Computed values

formula; symmetry; system; theory; result
celestine (SrSO₄); Pnma, No. 62; (100) surface, O-terminated, with S, 2 O and Sr beneath, from the bulk band edges; HSE06 hybrid DFT; E_vac − E_CBM 2.18 eV
Ho₂Pd₂In; P4/mbm, No. 127; (201) surface, Pd-terminated, with Ho beneath; r2SCAN meta-GGA; tensile surface stress τ averaged over in-plane directions 0.9 N/m